r2SCAN+rVV10 gives Hg7Tl2 (P-31m) a crystal elongation from the Wulff construction of 1.11, an ECS flatness of 1, a relative area of the most exposed facet family in the Wulff construction of 34 %, an average surface energy of the equilibrium crystal shape of 0.443 J/m^2, an E_f of a 5 nm nanoparticle of 0.063 eV atom⁻¹ and an equilibrium crystal shape (ECS) sphericity Ψ of 0.96.